[r2SCAN] Hf2PdPt3 in Pmc21, orthorhombic: per-atom electron population of the occupied Hf(5d) states = 2.9, occupied Hf 5d band center relative to the Fermi level = -3.78 eV, per-atom electron population of the occupied Pd(4d) states = 9.2, occupied Pd 4d band center relative to the Fermi level = -3.85 eV, per-atom electron population of the occupied Pt(5d) states = 8.9, occupied Pt 5d band center relative to the Fermi level = -4.17 eV
[r2SCAN] Ba2InGa4Ge3 in P-4m2, tetragonal: per-atom electron population of the occupied Ga(4s) states = 1.2, occupied Ga 4s band center relative to the Fermi level = -6.42 eV, per-atom electron population of the occupied Ga(4p) states = 2.2, occupied Ga 4p band center relative to the Fermi level = -3.86 eV, per-atom electron population of the occupied Ge(4s) states = 1.4, occupied Ge 4s band center relative to the Fermi level = -8.61 eV
[r2SCAN] AgPtF6 in C2/c: per-atom electron population of the occupied Ag(4d) states = 9.4, occupied Ag 4d band center relative to the valence band maximum = -2.34 eV, per-atom electron population of the occupied Pt(5d) states = 7.3, occupied Pt 5d band center relative to the valence band maximum = -3.69 eV, per-atom electron population of the occupied F(2p) states = 5.5, occupied F 2p band center relative to the valence band maximum = -3.84 eV
[r2SCAN] HfTi2Si in Cmcm, orthorhombic: per-atom electron population of the occupied Hf(5d) states = 3.2, occupied Hf 5d band center relative to the Fermi level = -1.49 eV, per-atom electron population of the occupied Ti(3d) states = 2.9, occupied Ti 3d band center relative to the Fermi level = -1.21 eV, per-atom electron population of the occupied Si(3p) states = 3.2, occupied Si 3p band center relative to the Fermi level = -2.84 eV
[r2SCAN] Ni6RhPd in P4/mmm: per-atom electron population of the occupied Ni(3d) states = 8.8, occupied Ni 3d band center relative to the Fermi level = -2.26 eV, per-atom electron population of the occupied Rh(4d) states = 8.4, occupied Rh 4d band center relative to the Fermi level = -3.14 eV, per-atom electron population of the occupied Pd(4d) states = 9.3, occupied Pd 4d band center relative to the Fermi level = -3.61 eV
[r2SCAN] LaAgOS in Pcca, orthorhombic: per-atom electron population of the occupied Ag(4d) states = 9.8, occupied Ag 4d band center relative to the valence band maximum = -3.58 eV, per-atom electron population of the occupied La(5d) states = 1.3, occupied La 5d band center relative to the valence band maximum = -2.85 eV, per-atom electron population of the occupied La(4f) states = 0.2, occupied La 4f band center relative to the valence band maximum = -1.96 eV
[r2SCAN] BaZn2Si2O7 in Cmcm, orthorhombic: per-atom electron population of the occupied O(2p) states = 5.3, occupied O 2p band center relative to the valence band maximum = -2.68 eV
[r2SCAN] Pd5CuIn2 in Pbam, orthorhombic: per-atom electron population of the occupied In(5p) states = 1.9, occupied In 5p band center relative to the Fermi level = -3.73 eV
[r2SCAN] MoRhSi in Pnma, orthorhombic: per-atom electron population of the occupied Mo(4d) states = 5.3, occupied Mo 4d band center relative to the Fermi level = -2.71 eV, per-atom electron population of the occupied Rh(4d) states = 8.3, occupied Rh 4d band center relative to the Fermi level = -3.70 eV, per-atom electron population of the occupied Si(3p) states = 2.8, occupied Si 3p band center relative to the Fermi level = -4.46 eV
[r2SCAN+rVV10] La6PSe2S3 in C2/m, monoclinic: per-atom electron population of the occupied La(5d) states = 2.1, per-atom electron population of the occupied La(4f) states = 0.2, occupied La 4f band center relative to the Fermi level = -2.44 eV, per-atom electron population of the occupied P(3p) states = 3.7, occupied P 3p band center relative to the Fermi level = -2.72 eV, per-atom electron population of the occupied Se(4p) states = 4.5
[r2SCAN] Ba2Y3Si2O8F5 in Pba2, orthorhombic: per-atom electron population of the occupied O(2p) states = 5.1, occupied O 2p band center relative to the valence band maximum = -1.95 eV, per-atom electron population of the occupied F(2p) states = 5.6, occupied F 2p band center relative to the valence band maximum = -3.31 eV
[r2SCAN+rVV10] SrCaZnSbAs in Cmc21, orthorhombic: per-atom electron population of the occupied Zn(3d) states = 10, occupied Zn 3d band center relative to the valence band maximum = -7.39 eV, per-atom electron population of the occupied Sb(5s) states = 1.8, occupied Sb 5s band center relative to the valence band maximum = -9.20 eV, per-atom electron population of the occupied Sb(5p) states = 4.8, occupied Sb 5p band center relative to the valence band maximum = -2.06 eV
[r2SCAN+U] Sr3Fe2CmO8 in Amm2, orthorhombic: per-atom electron population of the occupied O(2p) states = 5.1, occupied O 2p band center relative to the valence band maximum = -2.60 eV
[r2SCAN] Zr2Ni3Si4 in Cmce, orthorhombic: per-atom electron population of the occupied Zr(4d) states = 3.3, occupied Zr 4d band center relative to the Fermi level = -2.86 eV, per-atom electron population of the occupied Ni(3d) states = 8.9, occupied Ni 3d band center relative to the Fermi level = -2.77 eV, per-atom electron population of the occupied Si(3p) states = 2.9, occupied Si 3p band center relative to the Fermi level = -4.34 eV
[r2SCAN] Mn3Co4Sb in I4/mmm, tetragonal: per-atom electron population of the occupied Mn(3d) states = 5.7, occupied Mn 3d band center relative to the Fermi level = -2.13 eV, per-atom electron population of the occupied Co(3d) states = 8.0, occupied Co 3d band center relative to the Fermi level = -1.76 eV, per-atom electron population of the occupied Sb(5s) states = 1.5, occupied Sb 5s band center relative to the Fermi level = -10.95 eV
[r2SCAN+rVV10] K2SrCdSb2 in Pmc21, orthorhombic: per-atom electron population of the occupied K(3p) states = 6.0, occupied K 3p band center relative to the valence band maximum = -14.99 eV, per-atom electron population of the occupied Cd(4d) states = 10, occupied Cd 4d band center relative to the valence band maximum = -8.75 eV, per-atom electron population of the occupied Sb(5s) states = 1.8, occupied Sb 5s band center relative to the valence band maximum = -8.42 eV
[r2SCAN+U] MnScInF6 in P312, trigonal: per-atom electron population of the occupied Mn(3d) states = 5.1, occupied Mn 3d band center relative to the valence band maximum = -2.07 eV, per-atom electron population of the occupied Sc(3d) states = 1.0, occupied Sc 3d band center relative to the valence band maximum = -5.14 eV, per-atom electron population of the occupied In(5s) states = 1.9, occupied In 5s band center relative to the valence band maximum = -1.14 eV
[r2SCAN+rVV10] C11H10F2O2 in P-1, triclinic: per-atom electron population of the occupied C(2p) states = 2.7, occupied C 2p band center relative to the valence band maximum = -4.91 eV, per-atom electron population of the occupied H(1s) states = 0.7, occupied H 1s band center relative to the valence band maximum = -5.33 eV, per-atom electron population of the occupied O(2p) states = 4.6, occupied O 2p band center relative to the valence band maximum = -4.30 eV
[r2SCAN] Zr2CS MAX phase in P63/mmc: per-atom electron population of the occupied Zr(4d) states = 2.9, occupied Zr 4d band center relative to the Fermi level = -3.67 eV, per-atom electron population of the occupied C(2p) states = 3.3, occupied C 2p band center relative to the Fermi level = -3.59 eV, per-atom electron population of the occupied S(3p) states = 4.6, occupied S 3p band center relative to the Fermi level = -5.21 eV
[r2SCAN] Nb10Ge6P in P-31m, trigonal: per-atom electron population of the occupied P(3p) states = 3.4, occupied P 3p band center relative to the Fermi level = -4.97 eV
[r2SCAN+rVV10] MoTe2 in P-6m2, hexagonal: per-atom electron population of the occupied Mo(4d) states = 5.4, occupied Mo 4d band center relative to the valence band maximum = -2.27 eV, per-atom electron population of the occupied Te(5s) states = 1.8, occupied Te 5s band center relative to the valence band maximum = -11.30 eV, per-atom electron population of the occupied Te(5p) states = 4.1, occupied Te 5p band center relative to the valence band maximum = -3.03 eV
[r2SCAN] Sc5GaSb3 in Pnma: per-atom electron population of the occupied Sb(5s) states = 1.6, occupied Sb 5s band center relative to the Fermi level = -10.01 eV, per-atom electron population of the occupied Sb(5p) states = 4.0, occupied Sb 5p band center relative to the Fermi level = -3.19 eV
[r2SCAN+rVV10] C18H12O14Yb2 in P-1: per-atom electron population of the occupied Yb(5d) states = 1.2, occupied Yb 5d band center relative to the valence band maximum = -4.34 eV, per-atom electron population of the occupied Yb(4f) states = 13, occupied Yb 4f band center relative to the valence band maximum = -1.49 eV, per-atom electron population of the occupied H(1s) states = 0.6, occupied H 1s band center relative to the valence band maximum = -5.62 eV
[r2SCAN+U] Sr2CoO4 in Pmmn, orthorhombic: per-atom electron population of the occupied Co(3d) states = 6.7, occupied Co 3d band center relative to the Fermi level = -5.43 eV, per-atom electron population of the occupied O(2p) states = 5.1, occupied O 2p band center relative to the Fermi level = -2.58 eV